Compound & Space group & Case & Theory & Remark & Valence band maximum below the vacuum level [eV] \\
\hline
MgCuP & P63mc & (10-10) slab, t_film = 6.8 Å & GGA-PBEsol & - & 4.4 \\
Zn6S5Se & P31m & (10-10) slab, t_film = 11.4 Å & r2SCAN meta-GGA & - & 6.3 \\
KCuTe & P-6m2 & (11-20) slab, t_film = 19.7 Å & HSE06 hybrid DFT & - & 4.1 \\
CsScS2 & P63/mmc & (11-20) surface, 5.7 Å film & r2SCAN meta-GGA & - & 4.0 \\
BeHg3Te4 & I-42m & (100) slab, t_film = 12.6 Å & TASK & doubtful: the cells may differ in a second way, such as a distortion that only some of them made, so their differences needn't come from the stated change & 5.2 \\
Cs4PtO4 & I4/m & (001) surface, 8.8 Å film & r2SCAN meta-GGA & - & 2.4 \\
Cd2SSe & Pmmn & (010) surface, 11.0 Å film & r2SCAN meta-GGA & - & 5.3 \\
PH4I & P4/nmm & nanosheet, 2L & rVV10 & - & 6.7 \\
SiGe & C2/m & (001) slab, slab thickness 6.7 Å, H-passivated & DFT-LDA & doubtful: the cell's symmetry or starting geometry may have kept it from a lower structure & 5.1 \\
Hg3S2Se & Cc & (010) slab, t_film = 12.7 Å & r2SCAN meta-GGA & - & 5.6 \\
CdHgZn2Te4 & Cm & (010) slab, t_film = 11.1 Å & HSE06 hybrid DFT & - & 5.7 \\
Sc2Se3 & P21/m & (010) slab, t_film = 13.3 Å & r2SCAN meta-GGA & - & 5.9 \\
GeSiO4 & P-421m & (001) surface, 5.6 Å film & DFT-LDA & - & 8.3 \\
WSeTe & Pmmn & nanosheet, thickness 1 layer & r²SCAN+rVV10 & - & 5.0 \\
GaInAs2 & Pmc21 & (110) slab, t_film = 10.7 Å & HSE06 hybrid DFT & - & 5.3 \\
RhAsTe & P213 & (001) slab, t_film = 15.4 Å & GGA-PBEsol & - & 4.9 \\